Compound, Space group, Case, Functional, Remark, W_sep(with H) − W_sep(pure) per H atom for rigid cleavage [eV], Theoretical cohesive strength for rigid-block separation [GPa], "Change in peak cohesive stress (σ_max − σ_max,pure)/σ_max,pure [%]"
GaN, P63mc, "cleavage through a sheet of interstitial H in the (10-10) plane, wurtzite structure, 6.04 H per nm² or 1 per primitive cell of the plane, neutral cell, cut between atomic planes 1.84 Å apart, with Ga and N outermost on both sides", DFT-r2SCAN, "not checked against measurements; the guests shear the closed cell, which makes the changes in the works too low", -3.21, 20.2, -45.9